Computed values

| crystal | symmetry | theory | remark | E$_{form}$ [eV atom⁻¹] |
|---|---|---|---|---|
| Pd$_{5}$Al$_{3}$ | Cmmm | r2SCAN | - | -0.81 |
| CaZn$_{7}$O$_{8}$ | P3m1 | PBEsol | - | -1.63 |
| Rb2KInI4 | P2/m | PBEsol | - | -1.36 |
| Ni$_{4}$SiAs$_{3}$ | P$\bar{6}$m2 | LDA | doubtful: it includes the strain energy of another functional's geometry | -0.32 |
| ZrAuIn | F$\bar{4}$3m | GAM | - | 0.09 |
| LiZn$_{2}$AlSe$_{4}$ | I$\bar{4}$ | OFR2 | - | -0.94 |
| BaMgS2O8 | P-3m1 | PBEsol | - | -2.24 |
| MgCd$_{2}$Zn$_{3}$Se$_{6}$ | P3m1 | r2SCAN+D3(BJ)-ATM | doubtful: it includes the strain energy of another functional's geometry | -0.88 |